Calculated properties

Crystal	Space group	Method	Result
CrTiIrO6	P42nm	r2SCAN+U shifted to the HSE06 gap	ordinary refractive index at 589 nm 2.42; refractive index along the c axis at 589 nm 2.72
K2ZnPo2	Ibam	r2SCAN shifted to the HSE06 gap+SOC	na(589 nm) 2.77; n (E ∥ b, λ = 589 nm) 2.88; refractive index along the c axis at 589 nm 3.06
KLiWS4	P21/m	r2SCAN+rVV10 shifted to the HSE06 gap	refractive index at 14° from [001] at a wavelength of 589 nm 2.44; n (E ∥ b, λ = 589 nm) 2.49; refractive index n at 30° from [100] (λ = 589 nm) 2.57
Zr3TeBr7	P3m1	r2SCAN+rVV10 shifted to the HSE06 gap	ordinary refractive index at 589 nm 2.72; refractive index along the c axis at 589 nm 2.63
NiTeSe2	P21	r2SCAN+rVV10 shifted to the HSE06 gap	na(589 nm) 4.21; refractive index along c* at a wavelength of 589 nm 5.78; n (E ∥ b, λ = 589 nm) 5.92
C16H10N4O4	P-1	r2SCAN+rVV10 shifted to the HSE06 gap	refractive index n at 11° from [100] (λ = 589 nm) 1.61; refractive index at 33° from [001] at a wavelength of 589 nm 1.84; refractive index at 589 nm for light polarized at 54° to b 2.01
Li2SrCdCl6	C2/c	r2SCAN+rVV10 shifted to the HSE06 gap	refractive index at 589 nm for light polarized almost perpendicular to the bc plane 1.70; n (E ∥ b, λ = 589 nm) 1.70; refractive index at 5° from [001] at a wavelength of 589 nm 1.72
K2BaIrO5	Immm	r2SCAN shifted to the HSE06 gap	na(589 nm) 3.30; n (E ∥ b, λ = 589 nm) 2.76; refractive index along the c axis at 589 nm 2.37
C23H28N2O5	C2	r2SCAN+rVV10 shifted to the HSE06 gap	refractive index n at 59° from [100] (λ = 589 nm) 1.63; n (E ∥ b, λ = 589 nm) 1.68; refractive index at 23° from [001] at a wavelength of 589 nm 1.76
In2SnMoO8	Cmmm	r2SCAN shifted to the HSE06 gap	na(589 nm) 2.41; n (E ∥ b, λ = 589 nm) 2.23; refractive index along the c axis at 589 nm 2.52
RbCu2P2S6	P-1	r2SCAN+rVV10 shifted to the HSE06 gap	refractive index at 589 nm for light polarized at 49° to b 1.95; refractive index n at 3° from [100] (λ = 589 nm) 1.97; refractive index at 44° from [001] at a wavelength of 589 nm 2.17
SmCuO2	R-3m	r2SCAN shifted to the HSE06 gap	ordinary refractive index at 589 nm 2.20; refractive index along the c axis at 589 nm 2.03
RbVBr3	P63cm	r2SCAN+U+rVV10 shifted to the HSE06 gap	ordinary refractive index at 589 nm 1.85; refractive index along the c axis at 589 nm 1.90
La2CuSbS5	Ima2	r2SCAN shifted to the HSE06 gap	na(589 nm) 3.48; n (E ∥ b, λ = 589 nm) 3.33; refractive index along the c axis at 589 nm 3.28
KVO2(IO3)2·H2O	P212121	r2SCAN shifted to the HSE06 gap	na(589 nm) 1.91; n (E ∥ b, λ = 589 nm) 1.97; refractive index along the c axis at 589 nm 2.00
BiGaO3	R3c	r2SCAN shifted to the HSE06 gap	ordinary refractive index at 589 nm 2.39; refractive index along the c axis at 589 nm 2.33
ZnVP2O7	P21/c	r2SCAN+U shifted to the HSE06 gap	refractive index at 39° from [001] at a wavelength of 589 nm 1.71; refractive index n at 16° from [100] (λ = 589 nm) 1.73; n (E ∥ b, λ = 589 nm) 1.74
AgGeF6	P-1	r2SCAN shifted to the HSE06 gap	refractive index at 589 nm for light polarized at 60° to b 1.49; refractive index at 589 nm for light polarized at 34° to b 1.67; refractive index at 46° from [001] at a wavelength of 589 nm 1.69
SrBe2H6	C2/m	r2SCAN shifted to the HSE06 gap	refractive index n for 589 nm light polarised almost normal to the a–b plane 1.85; refractive index n at 3° from [100] (λ = 589 nm) 1.92; n (E ∥ b, λ = 589 nm) 1.93
Rb3CoO4	Imm2	r2SCAN+U shifted to the HSE06 gap	na(589 nm) 1.91; n (E ∥ b, λ = 589 nm) 1.91; refractive index along the c axis at 589 nm 1.90
AsS2	P-1	r2SCAN+rVV10 shifted to the HSE06 gap	refractive index at 589 nm for light polarized at 31° to b 2.67; refractive index at 9° from [001] at a wavelength of 589 nm 3.36; refractive index at 589 nm for light polarized almost perpendicular to the bc plane 3.49
Ba3MgGeN4	Pnna	r2SCAN shifted to the HSE06 gap	na(589 nm) 2.54; n (E ∥ b, λ = 589 nm) 2.58; refractive index along the c axis at 589 nm 2.58
LiTlZn2O4	I-42m	r2SCAN shifted to the HSE06 gap	ordinary refractive index at 589 nm 2.44; refractive index along the c axis at 589 nm 2.45
CsDy2CuS4	Cmcm	r2SCAN shifted to the HSE06 gap	na(589 nm) 2.56; n (E ∥ b, λ = 589 nm) 2.45; refractive index along the c axis at 589 nm 2.60
Y2GeAt2	R-3m	r2SCAN shifted to the HSE06 gap+SOC	ordinary refractive index at 589 nm 2.10; refractive index along the c axis at 589 nm 3.48
Li2FeTeO6	P1	r2SCAN+U shifted to the HSE06 gap	refractive index n at 63° from [100] (λ = 589 nm) 2.27; refractive index at 10° from [001] at a wavelength of 589 nm 3.40; refractive index n at 29° from [100] (λ = 589 nm) 3.79
MgZnSe2	Pna21	r2SCAN+rVV10 shifted to the HSE06 gap	na(589 nm) 2.37; n (E ∥ b, λ = 589 nm) 2.37; refractive index along the c axis at 589 nm 2.39
CsCaUBr6	P-31c	r2SCAN+U shifted to the HSE06 gap	ordinary refractive index at 589 nm 1.72; refractive index along the c axis at 589 nm 1.70
Rb2Hg2PdBr8	C2/m	r2SCAN+rVV10 shifted to the HSE06 gap	refractive index at 16° from [001] at a wavelength of 589 nm 1.93; n (E ∥ b, λ = 589 nm) 2.02; refractive index n at 35° from [100] (λ = 589 nm) 2.27
Cs3Sm2DySe6	C2/m	r2SCAN+rVV10 shifted to the HSE06 gap	refractive index along c* at a wavelength of 589 nm 2.36; n (E ∥ b, λ = 589 nm) 2.48; na(589 nm) 2.48
SrAgCrSe3	P21/m	r2SCAN shifted to the HSE06 gap	refractive index at 589 nm for light polarized almost perpendicular to the bc plane 3.32; refractive index at 8° from [001] at a wavelength of 589 nm 3.68; n (E ∥ b, λ = 589 nm) 3.74
Ba2LaSbO6	R-3	r2SCAN shifted to the HSE06 gap	ordinary refractive index at 589 nm 1.98; refractive index along the c axis at 589 nm 1.96